## RuAl (space group Pm-3m), adsorbed atomic F on the (110) surface, unreconstructed, with the step along [1-11], on the vicinal (5 4 -1) surface with terraces 10.9 Å wide, one F per 10.3 Å of step
r2SCAN+rVV10 on rescaled PBEsol geometries results
remark: this method missed its lab check; run without spin, though a magnetic state may lie lower
energetic preference for the best step site over the best terrace site (positive for accumulation at steps): 0.75 eV
step energy change Δβ per unit length (F moved from terrace to step): -72 meV/Å
dilute-limit Boltzmann estimate of log10(best step site occupancy/best terrace site occupancy) at 25 °C: 12.6
dilute-limit Boltzmann estimate of log10(best step site occupancy/best terrace site occupancy) at 200 °C: 7.9
dilute-limit Boltzmann estimate of log10(best step site occupancy/best terrace site occupancy) at 400 °C: 5.6

## Rh (space group Fm$\bar{3}$m, no. 225), interstitial N paired with Cu substituting for Rh, separated by 2.03 Å, 4 host atoms adjacent to both, 5 Rh around N, 108-site supercell
r²SCAN results
relaxation volume difference ΔΩ$_{rel}$ (pair minus sum of isolated defects): -0.4 Å³
largest shift in position of any host atom: 0.09 Å
Cu Bader charge: 0.36 e
closest Cu-Rh contact: 2.63 Å
off-centre shift of copper relative to its lattice site: 0.10 Å
N Bader charge: -0.91 e

## β-Ga2O3 (space group C2/m), Zn on Ga's site next to Zr on Ga's site, charge +1, spin 1/2, on the Ga site with 4 O at a mean 1.84 Å and the Ga site with 6 O at a mean 2.00 Å, about C1 symmetry, nucleus: Zr with 6 O at 1.97 to 2.21 Å, part of the defect, 4.67 Å from the atom with the most spin
HSE06 results
remark: the isotropic part lacks core polarization
⁹¹Zr dipolar hyperfine term T (A∥ = a$_{iso}$ + 2T): -0.11 MHz

## near-interfacial nitrogen vacancy in the Al$_2$SiO$_5$/GaN(0001) system, 4.1 Å into the GaN from interface 1, the Ga face, (0001), of GaN against Al2SiO5, total charge +1, reaction: the N vacancy + H2 → 2 H on its cations
r²SCAN results
remark: one path at one site in one model; the H2 is bound to the site; the start is hardly a minimum; not checked against measurements
reaction energy, ΔE: -1.78 eV

## zircon (ZrSiO$_4$), (Al$_{Si}$–H$_{i}$) defect complex, charge +1, spin 1/2, about C1 symmetry, nucleus: Si with 4 O at 1.62 to 1.63 Å, 3.44 Å from the atom with the most spin
r2SCAN on HSE06 geometries results
remark: the isotropic part lacks core polarization
Fermi-contact hyperfine coupling a for silicon-29: 3.38 MHz
anisotropic ²⁹Si hyperfine constant b (A∥ = a + 2b): -0.30 MHz

## single adatom of Co on Cu(111) with one quarter of its top-layer sites taken by Ni
r2SCAN+rVV10 results
remark: the added element's arrangement is assumed
minimum adatom–Ni distance in the ground-state adsorption geometry: 2.22 Å
perpendicular height over the clean surface's highest atom, in the most favorable site: 1.75 Å
Bader charge at the most stable site: 0.23 e
absolute Hirshfeld spin moment of the adatom at its most stable site: 2.25 Bohr magnetons

## 4H-SiC (space group P6$_3$mc, no. 186), (B$_{Si}$–C$_{Si}$) defect complex, 4H polytype, charge 0, C1 symmetry, atom: the defect's C, with 4 C as neighbours
r²SCAN results
remark: further local modes may be missing
on-site force constant along the stiffest axis (all other atoms fixed): 26.3 eV/Å²
middle eigenvalue of the on-site force-constant matrix with all other atoms held fixed: 20.9 eV/Å²
on-site IFC (softest axis, other atoms fixed): 17.4 eV/Å²

## individual Ta atom on the (0001) surface of Zr
transition-state theory on RPBE with PBEsol's prefactor results
remark: the same calculation in r2SCAN+rVV10 missed its lab check on barriers; the program warned about an electronic state; the slab's magnetism may be an artefact; the prefactor is assumed, and may be tenfold off
adatom-surface atom exchange rate per path at 25 °C: 0.46 s⁻¹
adatom-surface atom exchange rate per path at 100 °C: 140 s⁻¹
adatom-surface atom exchange rate per path at 250 °C: 100000 s⁻¹
adatom-surface atom exchange rate per path at 400 °C: 3.8e+06 s⁻¹